First-principles data

gaseous SrS, name: strontium monosulfide; ωB97M-V//ωB97X-D3(BJ) (remark: not checked against measurements); vertical ionisation energy (VIE) 6.51 eV; ionization energy (adiabatic) 6.27 eV; vertical first electron affinity 1.04 eV; adiabatic electron affinity (EA_a) 1.14 eV; first VDE of the corresponding monoanion 1.16 eV
α-Al2O3 [R-3c, rhombohedral], germanium–hydrogen complex (Ge_Al–H_i), charge -1, spin 1/2, about C3 symmetry, nucleus: O with 4 Al at 1.88 to 1.99 Å and 1 H at 2.05 Å, 3.1 Å from the atom with the most spin, mean of 3 alike; r2SCAN on HSE06 geometries (remark: in a test radical the isotropic part was over 25% off the all-electron value); isotropic ¹⁷O HFCC -7.08 MHz; A_dip(¹⁷O) (A∥ = A_iso + 2A_dip) -1.70 MHz
rock salt-type AlN:Sc (8.33% of cations), zero stress, one Al44Sc4N48 special quasirandom structure (SQS); PBEsol (remark: the same calculation in r2SCAN+rVV10 missed its lab check); energy relative to the wurtzite phase 159.8 meV per formula unit
WSe2 [P63/mmc], cleavage on the (0001) plane, 2H polytype, cut between atomic planes 3.25 Å apart, with Se outermost on both sides; r2SCAN+rVV10; constrained (uniaxial-strain) modulus M normal to the plane 48 GPa
gas-phase reaction Hf(CH3O)(MeCp)2(CH3) + B(OH)(OSiH3)2 → Hf(OB(OSiH3)2)(MeCp)2(CH3) + CH3OH, second reactant: a molecular model of boron's hydroxyl; surface modeled: silica; ωB97M-V//ωB97X-D3(BJ) (remark: not checked against measurements); ΔHr(T = 298 K) -25.9 kJ/mol; Gibbs free energy of reaction at 100 °C and 1 bar -14.3 kJ/mol; Gibbs free energy of reaction at 200 °C and 1 bar -10.9 kJ/mol; Gibbs free energy of reaction at 300 °C and 1 bar -7.4 kJ/mol; Gibbs free energy of reaction at 400 °C and 1 bar -3.8 kJ/mol
bare (110)-oriented molybdenum surface, surface Mo atom (bonded to H and 10 Mo, and to Si of the adsorbate; 0.1 Å above the adsorbate-free surface's top heavy atom; one of 3 alike) beside the adsorbed product of the step SiH3* → SiH2* + H* (earlier: SiH4 dissociates at its bond to H), at a coverage of 0.89/nm²; PBEsol ΔSCF on r2SCAN+rVV10 geometries (remark: its lab check passed, but had no case like this; the product may have lower forms); Mo 3d5/2 BE (vs. EF, one-point calibration to experiment) 227.69 eV; Mo 3d5/2 relative binding energy (substrate line set to zero) -0.21 eV
monoclinic (P21/c) ZrO2 with S on 3.12% of the anion sites, variable-cell relaxation to zero stress, Zr32O62S2 supercell; HSE06 (remark: not checked against measurements); calculated electronic band gap (counting any defect levels) 3.63 eV
MoS2 monolayer, one impact of a neutral 15 eV Ar atom, incident along the normal, aimed at a point 0.1 Å from the highest Mo atom, on a line that passes 1.77 Å from S at the top and 1.80 Å from S at the top, slab at 0 K; r2SCAN molecular dynamics (remark: one trajectory, not a mean); final KE of the retained atoms (t = 394 fs) 3.52 eV; final potential energy gain after 394 fs 6.15 eV; total energy absorbed by the damping that represents the bulk at the final time of 394 fs 1.30 eV
hydroxylated monoclinic ZrO2 (-111) surface with a bridging OH density of 4.5 nm⁻², reaction O-[C3H9Si]* + Zr(NMe2)4 → O-Zr(NMe2)3* + [C3H9Si]NMe2 (Zr(NMe2)4 = tetrakis(dimethylamido)zirconium) at a full inhibitor layer of (dimethylamino)trimethylsilane (bound by SiMe3(NMe2) + H* → SiC3H9* + C2H7N; 3.0 per nm²), less one molecule per cell,, 1.33 nm² surface unit cell; HSE06-D3(BJ)//r2SCAN+rVV10 (remark: not checked against measurements; the top may be a constrained point on the way into the layer); transition-state energy relative to the separated reactants 0.28 eV
NH3 on the fluorinated rutile SnO2(110) surface carrying 4.7 terminal and 4.7 bridging F atoms per nm², intact molecule, surface coverage 0.78 nm^-2; HSE06-D3//r2SCAN+rVV10 (remark: not checked against measurements; depends on the slab's thickness); adsorption energy (negative if bound) -1.17 eV
NiSi [Pnma, orthorhombic], randomly distributed O interstitials, 12.0 defects per 100 lattice sites; PBEsol (remark: a cell changed shape, which a film might not allow; not fully relaxed); atomic RMSD from ideal lattice sites 0.32 Å; largest principal strain against the perfect crystal at equal volume (in any cell, uncertain by up to 2 points) 11.3 %; average number of silicon atoms coordinating an interstitial 1.9; average number of nickel atoms coordinating an interstitial 2.2
two-atom system of uncharged B and Zr in free space, vs. Ecm, classical scattering on the repulsive part of V(r), lowest state found; scalar-relativistic r2SCAN (remark: not checked against measurements); momentum-transport cross section for collisions at 100 eV 2.39 Å²; momentum-transport cross section for collisions at 300 eV 1.34 Å²; momentum-transport cross section for collisions at 1000 eV 0.601 Å²; momentum-transport cross section for collisions at 3000 eV 0.252 Å²